Simulation summary

[PBEsol] titanium telluride Ti2Te (space group I4/mmm), H_i (q = 0) center, 27-atom host supercell, Ti-rich regime: formation energy = -0.4 eV
[r2SCAN] W-Ni-Pt-Cu compound WNi2Pt4Cu5 (space group Cm): volume = 13 Å³/atom
[HSE12s] ruthenium nickel silicide RuNiSi (space group Pnma): density of states within about 0.4 eV of the Fermi level = 0.505 states/eV per atom
[DD-r²SCANH] MnS2O6F2 (space group P-3): calculated widest gap near the Fermi level = 9.080 eV, calculated gap between filled and empty levels = 9.080 eV, largest spin moment on one atom = 4.680 μB
[r2SCAN] niobium aluminum carbide Nb3Al2C (space group P4132), O_C center, site fraction 1/4: lattice constant a = 7.076 Å, mean distance from the doped site to its 6 nearest neighbours = 2.225 Å, change in volume per atom = -0.660 %
[PET-OMat-S (machine-learned potential)] Ti-Pt-Cu-Al compound TiPtCuAl (space group F-43m): bulk modulus = 160 GPa
[HSE06] LiAg2SbSe4 (space group I-4), Cd_Ag center (site 2 of 2), site fraction 1/8 (remark: doubtful): calculated widest gap near the Fermi level = 0.836 eV, net spin moment of the cell = 0.249 μB, largest spin moment on one atom = 0.020 μB
[r2SCAN] Mg-Sc-Cu compound Mg2ScCu (space group I4/mmm), (100) surface, film thickness 11.1 Å: surface energy = 1.1 J/m2